Within DFT-r2SCAN, hexagonal zinc sulfide (P6₃mc) (WZ, [2-1-10] tension, other σ_ij = 0) is found to have a length of the most stretched Zn–S bond at 0% tensile strain of 2.335 angstrom, a length of the most stretched Zn–S bond at 1% tensile strain of 2.341 angstrom, a length of the most stretched Zn–S bond at 2.5% tensile strain of 2.350 angstrom, a length of the most stretched Zn–S bond at 5% tensile strain of 2.367 angstrom, a length of the most stretched Zn–S bond at 7.5% tensile strain of 2.387 angstrom and a length of the most stretched Zn–S bond at 10% tensile strain of 2.411 angstrom.